Computed values

Compound; Space group; Functional; Calculated energy gap [eV]
CeRbS2; R-3m; r²SCAN; 0.88